## C4 Hf2 Ti1 W1 [C2/m]
GGA-PBE results
E_f: -0.73 eV/atom

## Cd2 Cl6 Cs1 K1 [Fm-3m]
GGA-PBEsol results
E_f: -1.48 eV/atom

## K2ReICl5 [I4mm]
r²SCAN results
remark: doubtful: it includes the strain energy of another functional's geometry
E_f: -1.43 eV/atom

## Be2 Mg1 Pb2 S5 [C2/m]
GGA-PBEsol results
remark: doubtful: it includes the strain energy of another functional's geometry
E_f: -0.65 eV/atom

## As1 Ga3 In4 P6 [Cm]
GGA-PBE results
remark: doubtful: it includes the strain energy of another functional's geometry
E_f: -0.29 eV/atom

## Pb3 S2 Se1 [Immm]
GGA-PBEsol results
E_f: -0.55 eV/atom

## Au1 Ga1 Te2 [R3m]
MACE-MPA-0 (machine-learned potential) results
E_f: -0.21 eV/atom

## Nb1 P2 Ta1 [Pc]
PET-MAD-S 1.6 (machine-learned potential) results
E_f: -1.06 eV/atom

## Cd6SeS5 [P31m]
PET-OMAD-S (machine-learned potential) results
E_f: -0.62 eV/atom

## alpha-cristobalite SiO2 [P4_12_12]
r²SCAN results
remark: doubtful: it includes the strain energy of another functional's geometry
E_f: -3.04 eV/atom
observed: formation enthalpy -909.5 kJ/mol (α-cristobalite, 298 K)

## Nb1 Ru6 Ti5 [I4/mmm]
GGA-PBEsol results
E_f: -0.67 eV/atom

## KAg3Se2 [C2/m]
SevenNet-0 (machine-learned potential) results
E_f: -0.43 eV/atom

## C3 Ge5 [P-43m]
MACE-MPA-0 (machine-learned potential) results
E_f: 0.51 eV/atom

## C1 Si1 Sn1 Ti1 [P3m1]
SevenNet-l3i5 (machine-learned potential) results
E_f: 0.58 eV/atom

## Ba1 Hf2 O6 Sr1 [Cmmm]
GGA-PBE results
remark: doubtful
E_f: -3.38 eV/atom

## In1 N2 P1 [P3m1]
PET-MAD-S 1.6 (machine-learned potential) results
remark: doubtful: it includes the strain energy of another functional's geometry
E_f: 0.26 eV/atom